Computed values

formula	space group	functional	result
rhombohedral RbNa₂PmI₆	R3	r2SCAN+rVV10	heat of formation -1.56 eV per atom
orthorhombic CuPtSbS₃	P2₁2₁2₁	r²SCAN	average partial charge on copper by Bader partitioning 0.56 e; average partial charge on platinum by Bader partitioning 0.19 e; average partial charge on antimony by Bader partitioning 1.18 e; average partial charge on sulfur by Bader partitioning -0.64 e
rhombohedral SrSiH₆	R-3m	r²SCAN	effective mass of electrons 0.35 mₑ
Hf2Se3S	P-3m1	r2SCAN+rVV10	in-plane (ab) electron effective mass 0.49 mₑ; conduction-band effective mass along c 1.5 mₑ
tetragonal CaAgRhF₆	P4₂nm	r²SCAN	band-gap shift per unit pressure -9.9 meV/GPa; calculated band gap volume deformation potential 0.74 eV; calculated direct-gap volume deformation potential a_V 0.74 eV; inverse volume compressibility 75.3 GPa
tetragonal FePd₄CuGa₂	P4/mmm	r²SCAN	density of states at the Fermi level 0.41 per eV per atom
rhombohedral Hf₂Pd₃Au₃	R32	r²SCAN	density of states at the Fermi level 0.41 per eV per atom
monoclinic C₁₄H₁₀CoN₆O₄	Cc	r2SCAN+rVV10	B/G ratio 3.59; longitudinal acoustic velocity 4.04 km s⁻¹; v_t 1.82 km s⁻¹; mean sound speed 2.05 km s⁻¹; Debye temperature 277 K; lower limit of lattice thermal conductivity 0.88 W m-1 K-1